With r²SCAN, we obtain for K2BaTa2O7 (I4/mmm, tetragonal) a net magnetization of 0.00 μB/atom.

With r²SCAN+rVV10, we obtain for KAlP2O7 (P21/c) a net magnetization of 0.00 μB/atom.

With r²SCAN, we obtain for B2 ScRh (Pm-3m, cubic) a net magnetization of 0.00 μB/atom.

Calculations on Pd3Hg2O2 (R-3m, rhombohedral) with r²SCAN yield a net magnetization of 0.00 μB/atom.